DFT results

According to r²SCAN+rVV10, the reaction HfCp2Cl2 → HfC10H10Cl* + Cl* (HfCp2Cl2 = dichlorobis(cyclopentadienyl)hafnium) on amorphous Ta₂O₅ with 4.7 OH per 100 Å² of surface (supercell area of 1.27 nm²) (remark: one patch of a glass that a learned potential made; the slab has a lower form) has a Bader charge of the reacting Ta atom at the transition state of 3.00 e, a Bader charge of the reacting O atom at the transition state of -1.24 e, a Bader charge of the reacting Hf atom at the transition state of 2.28 e and a Bader charge of the reacting Cl atom at the transition state of -0.69 e.